intermetallic TiMoRh6 in P4/mmm
functional: r²SCAN
average Ti Bader charge: 1.56 e
average Mo Bader charge: 1.05 e
average Rh Bader charge: -0.43 e

rubidium chromium tin oxide (RbCrSnO4) in Pm
functional: r2SCAN+U
average Rb Bader charge: 0.87 e
average Cr Bader charge: 1.84 e
average Sn Bader charge: 2.49 e
average O Bader charge: -1.30 e

potassium calcium plutonium oxide (K3CaPu2O9) in Cm
functional: r2SCAN+U
average K Bader charge: 0.86 e
average Ca Bader charge: 1.61 e
average Pu Bader charge: 2.70 e
average O Bader charge: -1.07 e

intermetallic LaScZn10 in Pmmm
functional: r²SCAN
average La Bader charge: 1.39 e
average Sc Bader charge: 1.53 e
average Zn Bader charge: -0.29 e